Simulation summary

| Compound | Symmetry | System | Functional | Remark | Result |
|---|---|---|---|---|---|
| hydroxylated hexagonal La2O3(0001) (10.0 OH/nm²) | - | F atom (in ClF, which has no bond to the surface; bonded to Cl) of reacted ClF3 (split into ClF2 (on La) and F (on La)), coverage 0.83 per nm² | HSE06 ΔSCF on r2SCAN+rVV10 geometries | its lab check passed, but had no case like this; one of several forms of this termination; the surface is metastable, as it has a lower form; other products may be lower; a little less sure, as it converged slowly | core-level F 1s binding energy (from the vacuum level of the adsorbate-free surface, calibrated to one measured line) 688.62 eV |
| monoclinic ZrO2 | - | Au substitutional on Zr, net spin 1 μB at charge -2 and 0 μB at charge -3, in a metastable form at charge -3 | HISS | such values missed their lab check | relaxation energy (charge -2, from the geometry of charge -3) 1.60 eV; Huang Rhys factor (charge -2, from the geometry of charge -3) 56; effective phonon energy (charge -2, along the -2/-3 configuration coordinate) 25 meV; relaxation energy (charge -3, from the geometry of charge -2) 1.44 eV; Huang Rhys factor (charge -3, from the geometry of charge -2) 54; effective phonon energy (charge -3, along the -2/-3 configuration coordinate) 23 meV |
| gaseous Ga(AsH3) | - | name: (arsine)gallium | G0W0@ωB97X-D3(BJ)//ωB97X-D3(BJ) | not checked against measurements | binding energy of occupied level 7 (counted from the highest, with levels of like energy grouped) 13.7 eV; binding energy of occupied level 8 (counted from the highest, with levels of like energy grouped) 21.1 eV; binding energy of occupied level 9 (counted from the highest, with levels of like energy grouped) 25.5 eV |
| Sn | I41/amd | white-tin-type structure, in shear on (110) along [001], other stresses relaxed | r²SCAN | past the first instability in r2SCAN | strain energy (at 10.5% shear strain) 23.6 meV/atom; strain energy (at 12.2% shear strain) 30.5 meV/atom; strain energy (at 14% shear strain) 37.5 meV/atom; strain energy (at 17.5% shear strain) 49.9 meV/atom |
| Al1 Ir1 | Pm-3m | Ar in an interstitial position, under 1 bar of Ar, if no compound forms | r2SCAN+rVV10 on rescaled r2SCAN geometries | not checked against measurements; the real crystal is probably full of vacancies, unlike this ideal one; the small cell strains the interstitial, raising its energy | log10 of the solubility in Ar atoms per host atom (100 °C) -209.2; log10 of the solubility in Ar atoms per host atom (400 °C) -118.9; log10 of the solubility in Ar atoms per host atom (800 °C) -76.9 |
| clean Mo(110) + 7.2 Cl/nm² | - | recoil ejection of Cl from the surface, kick along the outward normal to the Cl atom, which has 3 Cl-Mo bonds to the surface and is outermost, 0.84 nm² cell at 0 K, one trajectory after a recoil of 4.51 eV | r2SCAN molecular dynamics | the fragment may still share charge with the slab where its flight was stopped | kinetic energy of the Cl along the normal (at 10.47 fs) 3.89 eV; kinetic energy of the Cl along the normal (at 22.95 fs) 2.87 eV; kinetic energy of the Cl along the normal (at 37.62 fs) 2.03 eV; kinetic energy of the Cl along the normal (at 51.96 fs) 1.52 eV; kinetic energy of the Cl along the normal (at 71.99 fs) 1.12 eV; kinetic energy of the Cl along the normal (at 94.9 fs) 0.89 eV |
| the gas-phase protolysis IrF6 + CH3SH → Ir(CH3S)F5 + HF | - | - | ωB97X-D3(BJ) | spin-contaminated; a ground state's spin is unsure | Ir-S distance (new bond in the first product) 2.30 Å; Ir-S Mayer bond order (new bond in the first product) 0.83; Hirshfeld charge on the Ir in the first product 0.62 e |
| Hf1 O2 | Pca21 | La substitutional on Hf neighboring a N substitutional on O, charge 0, at a 4-fold site of O, C1 symmetry, local vibrational mode: the only one, mainly a stretch of O-N | PBEsol at r2SCAN's lattice | its lab check passed, but had no case like this; the structure may be metastable in r2SCAN; may lie within the host's longitudinal optical band | harmonic wavenumber 810 cm-1 |